DFT results

- Ga2Si2O7 [C2/m]: DD-r²SCANH with spin-orbit coupling DD-r2SCANH minimum direct gap minus fundamental gap 0.00 eV
- GaLaMgTe4 [I-4, No. 82]: DD-r²SCANH with spin-orbit coupling DD-r2SCANH minimum direct gap minus fundamental gap 0.00 eV
- post-aragonite calcium carbonate: DD-r²SCANH DD-r2SCANH minimum direct gap minus fundamental gap 0.13 eV
- Ba2C2O6 [C2/m, No. 12]: DD-r²SCANH with spin-orbit coupling DD-r2SCANH minimum direct gap minus fundamental gap 0.31 eV
- VO2F [P1]: DD-r²SCANH DD-r2SCANH minimum direct gap minus fundamental gap 0.00 eV
- magnesium aluminate [I-42m, No. 121]: DD-r²SCANH DD-r2SCANH minimum direct gap minus fundamental gap 0.14 eV
- germanium disulfide [Cc, No. 9]: DD-r²SCANH with spin-orbit coupling DD-r2SCANH minimum direct gap minus fundamental gap 0.00 eV
- sodium niobate [P63/mmc, No. 194]: DD-r²SCANH with spin-orbit coupling DD-r2SCANH minimum direct gap minus fundamental gap 0.00 eV
- B4O11Sc2Sr2 [P-1, No. 2]: DD-r²SCANH with spin-orbit coupling DD-r2SCANH minimum direct gap minus fundamental gap 0.00 eV
- Ba2GaSbO6 [Fm-3m]: DD-r²SCANH with spin-orbit coupling DD-r2SCANH minimum direct gap minus fundamental gap 0.00 eV
- NbO5V [Pc, No. 7]: DD-r²SCANH with spin-orbit coupling DD-r2SCANH minimum direct gap minus fundamental gap 0.04 eV
- B7H36P7Si6 [R3, No. 146]: DD-r²SCANH DD-r2SCANH minimum direct gap minus fundamental gap 0.01 eV
- aluminum phosphate [I41/amd, No. 141]: DD-r²SCANH DD-r2SCANH minimum direct gap minus fundamental gap 0.00 eV
- Ca2O5Tl2 [Cmc21, No. 36]: DD-r²SCANH with spin-orbit coupling DD-r2SCANH minimum direct gap minus fundamental gap 0.24 eV
- BiGaO3 [R-3, No. 148]: DD-r²SCANH with spin-orbit coupling DD-r2SCANH minimum direct gap minus fundamental gap 0.05 eV
- TlGaSe2 [I4/mcm]: DD-r²SCANH with spin-orbit coupling DD-r2SCANH minimum direct gap minus fundamental gap 0.00 eV
- AsBa3Sb [Pnma, No. 62]: DD-r²SCANH with spin-orbit coupling DD-r2SCANH minimum direct gap minus fundamental gap 0.00 eV
- MgSiO3 [R32]: DD-r²SCANH DD-r2SCANH minimum direct gap minus fundamental gap 0.18 eV
- FLuO3Zr [R-3m, No. 166]: DD-r²SCANH with spin-orbit coupling DD-r2SCANH minimum direct gap minus fundamental gap 0.26 eV
- strontium zirconate [Imma, No. 74]: DD-r²SCANH with spin-orbit coupling DD-r2SCANH minimum direct gap minus fundamental gap 0.14 eV
- calcium sulfate [P-6, No. 174]: DD-r²SCANH DD-r2SCANH minimum direct gap minus fundamental gap 0.04 eV
- zinc aluminum selenide [I41/a, No. 88]: DD-r²SCANH with spin-orbit coupling DD-r2SCANH minimum direct gap minus fundamental gap 0.00 eV
- BFMgO2 [Pbca, No. 61]: DD-r²SCANH DD-r2SCANH minimum direct gap minus fundamental gap 0.27 eV